Calculated properties

When Al2SrCa2As4 (space group No. 12) is calculated with PET-MAD-S 1.6 (machine-learned potential), the volume is 24.9 Å³/atom.

When P2S2Se (space group No. 166) is calculated with r2SCAN+D3(BJ), the E_form is 0.09 eV per atom.

When W4Nb3ReSn4 (space group Amm2) is calculated with PET-OMat-S (machine-learned potential), the isotropic shear modulus μ (Hill approximation) is 47.89 GPa, the modulus of elasticity (Hill average) is 127.3 GPa, the isotropic Poisson ratio (VRH) is 0.329, the isotropic aggregate VP is 4.015 km s⁻¹, the isotropic aggregate VS is 2.027 km s⁻¹ and the ΘD (elastic) is 249.7 K.

When NiAs-type barium oxide is calculated with PET-OMAD-S (machine-learned potential), the volume is 20.1 Å³/atom.

We ran PET-OMAD-S+D3(BJ) (machine-learned potential) on SnHfSe4 (space group No. 164) ((0001)-plane biaxial strain: +2%) and found that its lowest zone-center optical phonon frequency (negative if imaginary) is 30.56 1/cm.

When C4Cl3CoO4Si (space group R3) (at 1.5 GPa) is calculated with r2SCAN+D3(BJ), the conduction-band effective mass is 6.55 m₀.

We ran DFT (PBEsol) on rock-salt YSe (space group Fm-3m) (-0.8% uniaxial strain along [001]) and found that its DOS near EF (about ±0.2 eV) is 0.483 states/eV per atom, its average Fermi velocity is 8.575 10⁵ m/s, its E_strained − E_unstrained is 1.070 meV per atom and its uniaxial stress (+ tensile, − compressive) is -1.742 GPa.

We ran DFT (LDA) on CoPt2Pd2 (space group I4/mmm) (at 15 GPa) and found that its DOS near EF (about ±0.2 eV) is 1.283 states/eV per atom, its spin polarisation near the Fermi level is -7.07 % and its maximum atom-resolved spin moment is 1.889 μB.

When Nb3Cr5 (space group Cmmm) is calculated with PET-OMat-S (machine-learned potential), the bulk elastic modulus is 199 GPa.

We ran DFT (PBEsol) on Lu8AsP3Sb4 (space group I4/mmm) (on the lattice of Sc8AsP3Sb4) and found that its DOS near EF (about ±0.4 eV) is 0.143 states/eV per atom.

We ran DFT (LDA) on Sr3TiSnO7 (space group I4mm) (remark: doubtful: it includes the strain energy of another functional's geometry) and found that its E_form is -3.11 eV per atom.

We ran PET-OMAD-S (machine-learned potential) on B2 InPd ((111)-plane biaxial strain: +1.5%) and found that its volume is 17.4 Å³/atom.